Computed values

Compound & Space group & System & Theory & Result \\
\hline
tetragonal MoNi$_{2}$Ga & P4/mmm & keeping the MoNi$_{2}$Al lattice & r2SCAN+SOC & density of states within about 0.2 eV of the Fermi level 0.833 states/eV per atom \\
η-AuSn$_{4}$ & Ccce & uniaxially strained by +1.6% along [001] & HSE12s & density of states within about 0.2 eV of the Fermi level 0.401 states/eV per atom; energy relative to the unstrained cell 1.234 meV/atom; uniaxial stress, positive in tension 1.059 GPa \\
cubic Li$_{2}$AuSi & F-43m & - & BEEF-vdW & density of states within about 0.2 eV of the Fermi level 0.263 states/eV per atom; mean Fermi velocity 9.494 10⁵ m/s; Drude plasma energy (mean over directions) 6.783 eV; resistivity times mean free path, ρλ (mean over directions) 10.63 10⁻¹⁶ Ω m² \\
Ga2NSb & Pmc21 & - & r2SCAN+D3(BJ)-ATM & density of states within about 0.2 eV of the Fermi level 0.173 states/eV per atom \\
rhombohedral Ca$_{2}$Rh$_{3}$As & R-3m & - & HSE06 & density of states within about 0.2 eV of the Fermi level 0.377 states/eV per atom; shear modulus (Hill average) 51.77 GPa; Young's modulus (Hill average) 136.7 GPa; elastic constant C11 209.7 GPa; elastic constant C12 68.64 GPa; elastic constant C13 90.54 GPa \\
tetragonal TaSb$_{2}$N$_{3}$ & P4/mmm & - & PBEsol & density of states within about 0.2 eV of the Fermi level 0.542 states/eV per atom \\
orthorhombic TiRu$_{5}$ & Cmmm & - & HSE03 & density of states within about 0.2 eV of the Fermi level 0.736 states/eV per atom \\
tetragonal IrRh$_{2}$Zn & I4/mmm & - & HSE06 & density of states within about 0.2 eV of the Fermi level 0.458 states/eV per atom; mean Fermi velocity 5.198 10⁵ m/s \\
Fe2PtPd & P4/mmm & +2.4% biaxial strain in the (001) plane, other dimensions held & PBEsol & density of states within about 0.2 eV of the Fermi level 0.722 states/eV per atom; mean Fermi velocity 4.222 10⁵ m/s; spin polarisation near the Fermi level -51.82 %; largest spin moment on one atom 3.024 μB; energy relative to the unstrained cell 20.50 meV/atom; mean in-plane stress, positive in tension 9.608 GPa \\
tetragonal Ag$_{2}$Rh$_{5}$ & I4/mmm & - & r2SCAN+D3(BJ)-ATM & density of states within about 0.2 eV of the Fermi level 1.106 states/eV per atom \\
trigonal In$_{3}$NAs$_{2}$ & P3m1 & biaxial ε$_{∥}$ = +2%, (10-10) plane & PBEsol & density of states within about 0.2 eV of the Fermi level 0.143 states/eV per atom; energy relative to the unstrained cell 6.249 meV/atom; mean in-plane stress, positive in tension 2.147 GPa \\
rhombohedral Si$_{5}$C$_{3}$ & R3m & uniaxial ε_[0001] = +2%, ε$_{⊥}$ = 0 & r²SCAN & density of states within about 0.2 eV of the Fermi level 0.161 states/eV per atom; energy relative to the unstrained cell 6.886 meV/atom; uniaxial stress, positive in tension 8.666 GPa \\
tetragonal MnPtCu$_{2}$ & I4/mmm & uniaxially strained by +4.5% along [110] & MGGAC & density of states within about 0.2 eV of the Fermi level 0.340 states/eV per atom; mean Fermi velocity 7.272 10⁵ m/s; spin polarisation near the Fermi level -28.95 %; largest spin moment on one atom 4.105 μB \\
CuSn3O4 & Amm2 & on the lattice of CdSn3O4 & LDA & density of states within about 0.2 eV of the Fermi level 0.280 states/eV per atom \\
trigonal MoSi$_{3}$C$_{4}$ & P3m1 & - & GFN1-xTB (tight binding) & density of states within about 0.2 eV of the Fermi level 0.323 states/eV per atom \\
Sc3Pd2Au & P4/mmm & - & HSE06 & density of states within about 0.2 eV of the Fermi level 0.509 states/eV per atom \\
orthorhombic W$_{2}$PtIr & Amm2 & keeping the W$_{2}$PtAg lattice & r2SCAN+SOC & density of states within about 0.2 eV of the Fermi level 0.732 states/eV per atom \\
trigonal Li$_{3}$YSb$_{2}$ & P-3m1 & - & PBEsol & density of states within about 0.2 eV of the Fermi level 0.068 states/eV per atom \\
rhombohedral In$_{5}$NAs$_{3}$Sb & R3m & - & r2SCAN+SOC & density of states within about 0.2 eV of the Fermi level 0.074 states/eV per atom \\
trigonal Hf$_{4}$In$_{2}$CO & P-3m1 & keeping the Ti$_{4}$In$_{2}$CO lattice & r²SCAN & density of states within about 0.2 eV of the Fermi level 0.386 states/eV per atom \\
tetragonal Sc$_{2}$HfInC & P4/mmm & - & LDA & density of states within about 0.2 eV of the Fermi level 0.400 states/eV per atom \\
PtNiCu2Al4 & Pmmm & - & HSE06 & density of states within about 0.2 eV of the Fermi level 0.189 states/eV per atom \\
tetragonal LaAg$_{2}$Al$_{2}$ & I4/mmm & uniaxially strained by +3% along [110] & r²SCAN & density of states within about 0.2 eV of the Fermi level 0.531 states/eV per atom; energy relative to the unstrained cell 3.760 meV/atom; uniaxial stress, positive in tension 1.842 GPa \\
cubic ZrRuSe & F-43m & keeping the ZrRuTe lattice & SCAN & density of states within about 0.2 eV of the Fermi level 0.231 states/eV per atom; mean Fermi velocity 2.340 10⁵ m/s \\